DFT results

Calculations on ordered CdSe0.5Te0.5 (space group R3m) with AM05 yield a calculated direct band gap of 0.295 eV.
With r²SCAN, we obtain for a free-standing 2D crystal of Cs2O an E_vac − E_VBM of 1.67 eV.
With MS2, we obtain for a free-standing 2D crystal of TiNI (remark: doubtful: so small a gap may close between the k-points) a calculated VBM–CBM gap of 0.09 eV.
With GGA-PBE, we obtain for W2CO (space group Cc) a unit cell dimension a of 5.763 Å, a cell length b of 10.06 Å, a c-axis length of 5.918 Å, a mass density of 15.31 g/cm3, a mean nearest-neighbor separation of 2.164 Å and a conventional-cell β of 90.18 deg.